crystal; symmetry; system; theory; remark; result
amorphous SiO2 with 4.1 OH/nm²; -; band of the O-H stretch of hydrogen-bonded OH bonded to Si (one mode per cell) at the reacting site after the step O-H* + SiPh(OMe)3 → O-SiPh(OMe)2* + MeOH, cell covering 1.5 square nanometres; DFT (PBEsol); "such values missed their lab check in r2SCAN+rVV10; one small patch, and a learned potential made the glass; the product may have lower forms"; harmonic frequency ω 3278 1/cm
(001) face of silicon (2×1 structure, rest of the surface covered with H); -; band of the antisymmetric deformation of SiH3 bonded to Si (2 modes per cell) at the reacting site after the step Si2H6(g) → Si2H5* + H* (at the two atoms of one dimer (bare Si and bare Ge)), cell covering 2.4 square nanometres; rev-vdW-DF2; the product may have lower forms; intensity-weighted ⟨ν̃_harm⟩ 905 1/cm
beta-trisilicon tetranitride; -; antisite N on the Si sublattice, charge -2, C1 symmetry, local vibrational mode: the only one found about its light atoms, mainly a stretch of N-N, in a phonon gap; r2SCAN meta-GGA; "its lab check passed, but had no case like this; the defect has a further local mode, which wasn't calculated"; "harmonic frequency ω 805 1/cm; harmonic frequency ω with nitrogen-15 substituted for the defect's nitrogen-14 atom 796 1/cm; ω_harm (¹⁴N → ¹⁵N at an N 1.44 Å from the defect N) 796 1/cm"
hydroxylated monoclinic HfO2(001), with 7.6 bridging OH per nm²; -; band of the antisymmetric C-H stretch of CH3 bonded to Si (6 modes per cell) at the reacting site after the step O-H* + SiMe3(NMe2) → O-SiMe3* + HNMe2, 1.1 nm² cell; r2SCAN+rVV10; "such values missed their lab check in r2SCAN+rVV10; the product may have lower forms"; "intensity-weighted ⟨ν̃_harm⟩ 3091 1/cm; anharmonic frequency (Morse estimate) 2963 1/cm; harmonic wavenumber ν̃ of the deuterated analogue (D instead of H) 2286 1/cm"
2×1-reconstructed (100) face of germanium with each row consisting of identically oriented OH–Ge–Ge–H dimers; -; "band of the rock of CH3 bonded to N (the lower in wavenumber of 2 such; 3 modes per cell) at the reacting site after the step O-H* + Hf(NEtMe)4 → O-Hf(NEtMe)3* + HNEtMe, cell covering 1.3 square nanometres"; rev-vdW-DF2; the product may have lower forms; intensity-weighted ⟨ν̃_harm⟩ 1090 1/cm
4H-carborundum; -; C-P pair (C_i–P_Si), 4H polytype, charge +1, Cs symmetry, local vibrational mode: the highest of 4, mainly a stretch of C-C; r2SCAN meta-GGA; the ground state's spin is unsure; "harmonic frequency ω 1481 1/cm; harmonic wavenumber ν̃ with the defect's carbon-12 atom replaced by carbon-13 1454 1/cm; wavenumber ν̃ in the harmonic approximation (C-13 replacing one C-12 atom 1.36 Å away from the defect's C) 1450 1/cm"
wurtzite GaN; P63mc; Si on Ga's site next to interstitial H, charge 0, Cs symmetry, local vibrational mode: the 8th highest of 11, mostly of atoms other than the defect's H and Si, in a phonon gap; r2SCAN meta-GGA; its lab check passed, but had no case like this; "harmonic frequency ω 505 1/cm; ω_harm (defect ²⁸Si → ³⁰Si) 504 1/cm; harmonic wavenumber after ¹⁴N → ¹⁵N isotope substitution at an N site 1.82 Å from the defect Si atom 497 1/cm"